First-principles data

## Si(111) with one Si-Cl bond per outermost atom, of which 2.6 per nm² are converted to Si-F, recoil ejection of F from the surface, single trajectory, F bonded to 1 surface Si atom and 0.45 Å lower than the highest atom, given 6.708 eV of kinetic energy along the outward normal, 1.15 nm² supercell, T = 0 K
r²SCAN molecular dynamics results
peak retarding force on the recoiling fluorine atom: 4.25 eV/Å
displacement of F along the outward surface normal at the maximum restoring force: 0.45 Å
angle between the flight direction and the surface normal as the F comes clear: 0 degrees
in-plane Ek of the F recoil as it escapes the surface: 0.00 eV
substrate kinetic energy as the fluorine atom escapes from the surface: 0.25 eV
greatest atomic displacement in the substrate at the instant the recoiling F escapes: 0.52 Å

## initially bare Mo(110), then modified (added F: 1.2 per nm²), recoil ejection of F from the surface, kick along the outward normal to the F atom, which has 3 F-Mo bonds to the surface and is outermost, 0.84 nm² cell at 0 K, one trajectory after a recoil of 5.442 eV
r²SCAN molecular dynamics results
remark: the fragment may still share charge with the slab where its flight was stopped
peak retarding force on the recoiling fluorine atom: 2.42 eV/Å
displacement of F along the outward surface normal at the maximum restoring force: 0.54 Å
angle between the flight direction and the surface normal as the F comes clear: 5 degrees
in-plane Ek of the F recoil as it escapes the surface: 0.01 eV
substrate kinetic energy as the fluorine atom escapes from the surface: 0.11 eV
greatest atomic displacement in the substrate at the instant the recoiling F escapes: 0.14 Å

## amorphous InGaZnO₄ loaded with 3.4 nm⁻² HF, starting from the bare surface, recoil ejection of F from the surface, single trajectory, F bonded to 1 surface In atom and 0.90 Å lower than the highest atom, given 6.529 eV of kinetic energy along the outward normal, 1.16 nm² supercell, T = 0 K
r²SCAN molecular dynamics results
remark: the fragment may still share charge with the slab where its flight was stopped; a learned potential made the glass
peak retarding force on the recoiling fluorine atom: 2.33 eV/Å
displacement of F along the outward surface normal at the maximum restoring force: 0.89 Å
angle between the flight direction and the surface normal as the F comes clear: 30 degrees
in-plane Ek of the F recoil as it escapes the surface: 0.46 eV
substrate kinetic energy as the fluorine atom escapes from the surface: 0.42 eV
greatest atomic displacement in the substrate at the instant the recoiling F escapes: 0.79 Å